Computed values

According to rSCAN, HfMoN2 (No. 164) (biaxially strained by -4.5% in the (0001) plane) has an electronic density of states near the Fermi level (within about 0.2 eV) of 0.207 states/eV per atom and a mean Fermi velocity ⟨vF⟩ of 4.159 10⁵ m/s.